Ce-doped o-ZrO₂ (Pca2₁) at 12.5% of the cation sites, with the dopants layered in successive adjacent cation planes perpendicular to b, unstrained Zr₂₈Ce₄O₆₄ supercell; r2SCAN+rVV10 (remark: not checked against measurements); Hill average of the bulk modulus, KH 209 GPa; G_VRH 98 GPa
tetragonal (P42/nmc) HfO₂ doped with 50 at.% Zr (cation basis), fully relaxed, single Hf₁₆Zr₁₆O₆₄ SQS; r2SCAN+rVV10 (remark: not checked against measurements); Hill average of the bulk modulus, KH 202 GPa; G_VRH 76 GPa
Pca2₁ HfO₂ with 9.38% Mn on cation sites, compensated by vacancies on 4.69% of O sites, fully relaxed, single Hf₂₉Mn₃O₆₁ SQS; r2SCAN (remark: not checked against measurements; the polar phase is strongly distorted; uncertain, as one strain is very soft); Hill average of the bulk modulus, KH 192 GPa; G_VRH 75 GPa
polar orthorhombic (Pca21) HfO2 with Ga on 12.5% of the cation sites and Ta on 12.5% of the cation sites, stress-free, one quasi-random Hf24Ga4Ta4O64 cell; r2SCAN (remark: not checked against measurements; the polar phase is strongly distorted; uncertain, as one strain is very soft); Hill average of the bulk modulus, KH 85 GPa; G_VRH 63 GPa
cation-codoped polar orthorhombic HfO₂ containing Al (3.12% of cation sites) and Nb (3.12% of cation sites), fully relaxed, single Hf₃₀AlNbO₆₄ SQS; PBEsol (remark: not checked against measurements); Hill average of the bulk modulus, KH 211 GPa; G_VRH 109 GPa
Pca2₁ HfO₂ with 6.25% Pb on cation sites, compensated by vacancies on 3.12% of O sites, fully relaxed, single Hf₃₀Pb₂O₆₂ SQS; LDA (remark: not checked against measurements); Hill average of the bulk modulus, KH 203 GPa; G_VRH 106 GPa
Pca2₁ Hf₀.₅Zr₀.₅O₂ with 3.12% La on cation sites and 1.56% F on anion sites, fully relaxed, single Zr₁₆Hf₁₅LaO₆₃F SQS; r2SCAN (remark: not checked against measurements); Hill average of the bulk modulus, KH 206 GPa; G_VRH 106 GPa
Pca2₁ HfO₂ with 9.38% Zn on cation sites, compensated by vacancies on 4.69% of O sites, fully relaxed, single Hf₂₉Zn₃O₆₁ SQS; PBEsol (remark: not checked against measurements); Hill average of the bulk modulus, KH 195 GPa; G_VRH 86 GPa
Sn-doped monoclinic HfO₂ (P21/c) with 6.25% of cation sites doped and uncompensated O vacancies on 1.56% of O sites, fully relaxed, single Hf₃₀Sn₂O₆₃ SQS; r2SCAN+rVV10 (remark: not checked against measurements); Hill average of the bulk modulus, KH 173 GPa; G_VRH 91 GPa
Al,Y-codoped polar orthorhombic (Pca2_1) ZrO₂ with Al on 3.12% and Y on 3.12% of the cation sites and compensating vacancies on 1.56% of the O sites, fully relaxed, single Zr₃₀AlYO₆₃ SQS; r2SCAN (remark: not checked against measurements); Hill average of the bulk modulus, KH 192 GPa; G_VRH 94 GPa
polar orthorhombic (Pca21) HfO2 with Mn on 6.25% of the cation sites and compensating vacancies on 3.12% of the O sites, stress-free, one quasi-random Hf30Mn2O62 cell; LDA (remark: not checked against measurements); Hill average of the bulk modulus, KH 220 GPa; G_VRH 104 GPa
tetragonal (P42/nmc) ZrO₂ co-doped with Al on 3.12% and Ga on 3.12% of the cation sites, with compensating vacancies on 1.56% of the O sites, fully relaxed, single Zr₃₀AlGaO₆₃ SQS; r2SCAN+rVV10 (remark: not checked against measurements); Hill average of the bulk modulus, KH 183 GPa; G_VRH 61 GPa